Task: estimate the N12 result for neutral Al$_{\mathrm{Hf}}$ in Hf$_2$IrAl$_8$ (space group P4/mmm, #123) (33 atoms per supercell).
Answer: density of states within about 0.4 eV of the Fermi level 0.368 states/eV per atom

Q: What does DFT-LDA give for CaZn4Si3 (space group P4/mmm)?
A: The density of states within about 0.4 eV of the Fermi level is 0.209 states/eV per atom, the shear modulus (Hill average) is 28.89 GPa, the Young's modulus (Hill average) is 78.00 GPa, the elastic constant C11 is 112.2 GPa, the elastic constant C12 is 67.54 GPa and the elastic constant C13 is 74.44 GPa.

Q: What does TM give for neutral V$_{\mathrm{Ca}}$ (site 3 of 3) in Ca$_5$Mg (space group P4/mmm, #123) (24 atoms per supercell)?
A: The density of states within about 0.4 eV of the Fermi level is 1.114 states/eV per atom.

Q: What does r²SCAN give for Mn substituting for Fe in FeNi2W (space group P4/mmm) (25% Mn)?
A: The density of states within about 0.4 eV of the Fermi level is 0.778 states/eV per atom.

Q: What does DFT-LDA give for TiCoGe (space group Pnma, #62)?
A: The density of states within about 0.4 eV of the Fermi level is 0.770 states/eV per atom.

Task: estimate the optB88-vdW result for V$_3$Co (space group Pm$\bar{3}$n, #223) (remark: doubtful: the average over energy may be far from the value at the Fermi level itself, and can even change the other way).
Answer: density of states within about 0.4 eV of the Fermi level 1.095 states/eV per atom

Q: What does optB88-vdW give for Pt$_{\mathrm{Ta}}$ (site 3 of 3) in 4H(a)-TaSe$_2$ (doped with 25% platinum)?
A: The density of states within about 0.4 eV of the Fermi level is 0.701 states/eV per atom.

Q: What does r²SCAN give for Y$_5$Si$_3$ (space group P6$_3$/mcm, #193)?
A: The density of states within about 0.4 eV of the Fermi level is 0.563 states/eV per atom.

Q: What does r²SCAN give for Ge$_{\mathrm{Co}}$ in B2 CoFe (site fraction 1/16)?
A: The density of states within about 0.4 eV of the Fermi level is 0.504 states/eV per atom, the spin polarisation near the Fermi level is -48.10 %, the net spin moment of the cell is 75.13 μB and the largest spin moment on one atom is 3.089 μB.

Q: What does DFT-LDA give for neutral V$_{\mathrm{Si}}$ (next to 1 Ge, 5 Mo and 3 Ti) in Ti$_5$Mo$_5$Ge$_3$Si$_3$ (space group Cm, #8) (32 atoms per supercell)?
A: The density of states within about 0.4 eV of the Fermi level is 0.597 states/eV per atom.

Q: What does DFT-LDA give for MgYIn (space group P31m, #157)?
A: The density of states within about 0.4 eV of the Fermi level is 0.327 states/eV per atom.

Task: estimate the rev-vdW-DF2 result for Pt6Te7I (space group R3m) (far pair).
Answer: density of states within about 0.4 eV of the Fermi level 0.366 states/eV per atom

Task: estimate the GGA-PBEsol result for Pb substituting for Bi in Bi2CuO4 (space group P4/ncc) (1 in 8) (remark: not the ground state; doubtful: the moment doesn't fit the electron count, so bands are partly filled on this k-mesh).
Answer: density of states within about 0.4 eV of the Fermi level 0.239 states/eV per atom, spin polarisation near the Fermi level 34.43 %, net spin moment of the cell 2.49 μB and largest spin moment on one atom 0.390 μB

Task: estimate the HSE result for Sc$_6$IrAg$_5$ (space group C2/m, #12).
Answer: density of states within about 0.4 eV of the Fermi level 0.554 states/eV per atom

Q: What does BEEF-vdW give for AuCuInSn3 (space group P3m1)?
A: The density of states within about 0.4 eV of the Fermi level is 0.394 states/eV per atom.

Task: estimate the LAK result for Cu2SiGeO6 (space group Pmm2).
Answer: density of states within about 0.4 eV of the Fermi level 0.396 states/eV per atom